Simulation summary

Hf5MoN6 (No. 12), dilute Zn dopant by r²SCAN -> dissolution energy of zinc 0.16 eV, heat of solution of zinc at its solubility limit 0.23 eV, relaxation volume of the Zn solute -2.1 Å³
AlTiN2 (No. 166), dilute Zn dopant by r²SCAN -> dissolution energy of zinc 0.40 eV, heat of solution of zinc at its solubility limit 0.40 eV, relaxation volume of the Zn solute 0.8 Å³
RuN2 (Pnnm), dilute Zn solute by r²SCAN -> dissolution energy of zinc 0.23 eV, heat of solution of zinc at its solubility limit 0.47 eV, relaxation volume of the Zn solute 1.5 Å³
FeB-type TiSi (No. 62), dilute Zn dopant by LDA -> dissolution energy of zinc 0.52 eV, heat of solution of zinc at its solubility limit 0.58 eV, relaxation volume of the Zn solute 2.1 Å³
Zr2GeN (No. 194), dilute Zn dopant by r²SCAN -> dissolution energy of zinc 0.16 eV, heat of solution of zinc at its solubility limit 0.22 eV, relaxation volume of the Zn solute -0.3 Å³
Co3Ir (No. 221), dilute Zn dopant by r²SCAN -> dissolution energy of zinc -0.17 eV, heat of solution of zinc at its solubility limit 0.31 eV, relaxation volume of the Zn solute 1.7 Å³
ScHfN2 (R-3m), dilute Zn solute by r²SCAN -> dissolution energy of zinc 1.16 eV, heat of solution of zinc at its solubility limit 1.16 eV, relaxation volume of the Zn solute -1.8 Å³
FeCo4 (No. 87), dilute Zn dopant by r²SCAN -> dissolution energy of zinc -0.01 eV, heat of solution of zinc at its solubility limit 0.11 eV, relaxation volume of the Zn solute 1.1 Å³
ScHf5N5 (No. 12), dilute Zn dopant by r²SCAN -> dissolution energy of zinc 2.54 eV, heat of solution of zinc at its solubility limit 2.87 eV, relaxation volume of the Zn solute -2.5 Å³
Mo4N3 (No. 44), dilute Zn dopant by r²SCAN -> dissolution energy of zinc 0.99 eV, heat of solution of zinc at its solubility limit 1.16 eV, relaxation volume of the Zn solute -0.3 Å³